Calculated properties

| formula | case | functional | Bader charge of the Ni atom [e] | total Bader charge of the ligands [e] | outward displacement of the Ni atom [Å] | length of the Ni atom's shortest bond to the surface [Å] | number of the Ni atom's remaining bonds to the surface |
|---|---|---|---|---|---|---|---|
| clean NiO(100) | top Ni atom (originally bonded to 5 O) carrying 2 Cl and 1 TMEDA (the surface has 2 H on its O atoms; TMEDA = tetramethylethylenediamine), 1.38 nm² cell | r2SCAN+rVV10 | 1.05 | -1.08 | 1.90 | 1.89 | 1 |
| NiCl2(10-14) carrying one additional NiCl2 formula unit | added Ni atom (originally bonded to 4 Cl) carrying 2 NMe3, 1.44 nm² cell | r2SCAN+rVV10 | 1.11 | 0.30 | 1.14 | 2.25 | 2 |